Simulation summary

[r2SCAN-D4/SMD//B3LYP-D4] aqueous cleavage of the Si-O bond of SiH(CH3)2-OSiH3 (a cluster model of a silylated oxide or low-k film) by F⁻, 3 additional explicit H₂O, etchant at 1 mol L⁻¹, associative reaction path (remark: this method missed its lab check): relative Gibbs energy of the pre-reactive complex (25 °C, separated reactants as zero) = 36.5 kJ/mol, relative Gibbs energy of TS1 (Si-F formation, 25 °C, separated reactants taken as zero) = 59.1 kJ/mol, Gibbs free energy of the intermediate (adduct) relative to the separated reactants at 25 °C = 56.3 kJ/mol, free energy of the second transition state (Si–O bond breaking) relative to the isolated reactants at 25 °C = 64.2 kJ/mol, Gibbs free energy change from the separated reactants to the product complex at 25 °C = 51.2 kJ/mol
[TASK] V_O with added S near the a-HfO2/a-SiO2 interface, 1.2 Å deep in a-HfO2, measured from interface 1 (remark: one site in one model; a metastable level in HSE06; the defect moves or rebonds away from this site; includes a wider rearrangement of the stack; the same calculation in HSE06 missed its lab check): thermodynamic charge-state transition energy (+4/+3) measured from the valence band top of amorphous HfO2 = 2.33 eV
[r2SCAN+rVV10] amorphous SiO2 with 4.1 OH per nm², band of the antisymmetric C-H stretch of CH3 bonded to C (2 modes per cell) at the reacting site before the step O-H* + O-Si(nPr)Cl2* → (O)2Si(nPr)Cl* + HCl (earlier: Si(nPr)Cl3 binds at O-H and loses Cl as HCl), 1.5 nm² cell (remark: one small patch, and a learned potential made the glass): average bond length for the stretching mode = 1.093 Å, longitudinal Cartesian force constant between the bonded atoms = 29.8 eV/Å²
[DFT (r2SCAN)] InAs (space group F-43m), in compression along [110], other stresses relaxed (remark: past the first instability in r2SCAN): transverse strain ε_[001] under an applied compressive strain of 14% = 6.8 %, transverse strain ε_[001] under an applied compressive strain of 16% = 7.9 %, transverse strain ε_[001] under an applied compressive strain of 18% = 9.0 %, transverse strain ε_[001] under an applied compressive strain of 19% = 9.6 %, transverse strain ε_[001] under an applied compressive strain of 20% = 9.0 %
[PBEsol on HSE06 geometries] β-Si3N4, hafnium-oxygen pair (Hf_Si–O_i), charge -1, spin 1/2, about C1 symmetry, nucleus: N with 3 Si at 1.73 to 1.75 Å, 4.84 Å from the atom with the most spin (remark: this charge is never the stable one): isotropic hyperfine parameter A_iso of ¹⁴N = 2.36 MHz, dipolar hyperfine coupling T of ¹⁴N (A∥ = A_iso + 2T) = 1.49 MHz, quadrupolar coupling constant C_Q for nitrogen-14 = -2.17 MHz, Voronoi atomic spin population ρ = 0.028 electrons
[harmonic transition-state theory on optB88-vdW//rev-vdW-DF2] the reaction cyclo[C(CH2CH3)CH2CH2CHCH]* → EtCpH* + H* on Al-terminated NiAl(100), EtCpH: 1-ethylcyclopentadiene (remark: the same calculation in rev-vdW-DF2 missed its lab check on barriers; the barrier may be too low, as DFT didn't follow the whole path): log10 of the forward rate coefficient in s⁻¹ at 200 °C = 5.5, log10 of the forward rate coefficient in s⁻¹ at 300 °C = 6.9, log10 of the forward rate coefficient in s⁻¹ at 400 °C = 7.9, base-10 logarithm of the per-site reverse rate constant in s⁻¹ at 300 °C and unit coverages = 1.1
[DFT (PBEsol)] a single In adatom at an A step (with a square microfacet) of Ir(111) (remark: the same calculation in r2SCAN+rVV10 missed its lab check on barriers): terrace migration energy for hopping, upper terrace = 0.064 eV, diffusion barrier for hopping along the lower step edge = 0.515 eV, activation energy for hopping down over the step edge, starting at the upper edge = 0.021 eV, Ehrlich–Schwoebel barrier for hopping (step-descent saddle energy minus terrace saddle energy) = -0.032 eV
[r2SCAN on HSE06 geometries] monoclinic HfO2 (space group P2_1/c), lanthanum-tungsten pair (La_Hf–W_Hf), charge 0, spin 1/2, about C1 symmetry, nucleus: O with 1 W at 1.94 Å and 2 Hf at 2.16 to 2.17 Å, 1.94 Å from the atom with the most spin (remark: in a test radical the isotropic part was over 25% off the all-electron value): Fermi contact hyperfine coupling a_iso of ¹⁷O = -1.09 MHz, A_dip(¹⁷O) (A∥ = A_iso + 2A_dip) = -5.47 MHz
[r2SCAN + one-dimensional multiphonon theory with HSE06 coupling] zinc-blende GaSb, chromium dopant on a gallium site (Cr_Ga), spin-polarized, total moment 3 μB at charge state 0 and 4 μB at charge state -1 (remark: may be a broken-symmetry spin state; from an extrapolated curve; such values missed their lab check badly, and real capture can be far faster): direct multiphonon hole capture cross-section at 300 K, charge state -1 = 4.3e-16 cm²
[DFT (r2SCAN)] amorphous In-Ga-Zn-O (In:Ga:Zn = 3:1:2), Zn atom (bonded to 4 O; to 5 O without the defect; 2.07 Å from the defect) at an O vacancy holding one H (charge -1; as H on metal; the missing O was bonded to 1 In and 3 Zn; nearest metals Zn at 1.7 Å, Zn at 1.9 Å, In at 2.0 Å, Zn at 2.1 Å and Zn at 3.3 Å) (remark: not checked against measurements; a learned potential made the glass; it may ionize in a larger cell; metals trap two of the electrons, and in HSE06 such forms are almost never as stable as charge +1; without the cell's charged background, about 0.2 eV higher per unit of positive charge; with the core hole its sign may differ): initial-state ΔBE(Zn 1s) vs. the Zn mean in the defect-free film = 0.49 eV, initial-state chemical shift of the Zn 1s XPS binding energy from the same atom's defect-free value = 0.66 eV
[HSE06 on r2SCAN geometries] amorphous In-Ga-Zn-O (In:Ga:Zn = 1:3:2), O atom (bonded to 2 In and 2 Ga; 3.88 Å from the defect) at an O vacancy (charge +2; the missing O was bonded to 2 Ga and 1 Zn; nearest metals Ga at 2.0 Å, Zn at 2.2 Å, Ga at 2.2 Å, Ga at 2.9 Å and Ga at 2.9 Å) (remark: such values missed their lab check; a learned potential made the glass): ¹⁷O quadrupolar coupling constant C_Q = -2.75 MHz
[hybrid DFT (HSE06)] diamond-cubic Ge (space group Fd-3m), Pd on Ge's site, net spin 1 μB at charge +1 and 0 μB at charge 0 (remark: the spin is unsure; such values missed their lab check): lattice relaxation energy in charge state +1, starting from the relaxed structure of charge state 0 = 0.09 eV, Huang–Rhys factor in charge state +1, starting from the geometry of charge state 0 = 12, effective vibrational energy ħΩ of the charge +1 state along the +1/0 configuration coordinate = 8 meV, lattice relaxation energy in charge state 0, starting from the relaxed structure of charge state +1 = 0.12 eV, Huang–Rhys factor in charge state 0, starting from the geometry of charge state +1 = 11, effective vibrational energy ħΩ of the charge 0 state along the +1/0 configuration coordinate = 10 meV